First-principles data

Q: What does r2SCAN+rVV10 give for SiHMe3 adsorbed on hydroxylated α-Al2O3(0001), with 15.3 bridging OH per nm² (coverage 0.73 per nm², intact)?
A: The E_def,surf is 0.01 eV, the molecular deformation energy on adsorption is 0.01 eV, the ΔE_int of the deformed adsorbate and slab is -0.45 eV and the nonlocal correlation contribution to the adsorption energy (dispersion) is -0.26 eV.

Task: estimate the r2SCAN+rVV10 result for CoCp2 adsorbed on dried amorphous SiO2, with strained, exposed Si and 1.4 free OH per nm² (coverage 0.69 per nm², intact) (remark: one small patch, and a learned potential made the glass; the surface is metastable, as it has a lower form).
Answer: E_def,surf 1.25 eV, molecular deformation energy on adsorption 0.44 eV, ΔE_int of the deformed adsorbate and slab -2.67 eV and nonlocal correlation contribution to the adsorption energy (dispersion) -0.41 eV

Q: What does r2SCAN+rVV10 give for CoCp(CO)2 adsorbed on Si(100)-(2×1), with one OH and one H on each dimer, and every OH on the same side of the row (coverage 0.85 per nm², intact)?
A: The E_def,surf is 0.07 eV, the molecular deformation energy on adsorption is 0.00 eV, the ΔE_int of the deformed adsorbate and slab is -0.66 eV and the nonlocal correlation contribution to the adsorption energy (dispersion) is -0.33 eV.

Q: What does r2SCAN+rVV10 give for Sn(NMe2)4 adsorbed on bare monoclinic HfO2(-111) (coverage 0.76 per nm², intact)?
A: The E_def,surf is 1.13 eV, the molecular deformation energy on adsorption is 1.69 eV, the ΔE_int of the deformed adsorbate and slab is -6.29 eV and the nonlocal correlation contribution to the adsorption energy (dispersion) is -1.15 eV.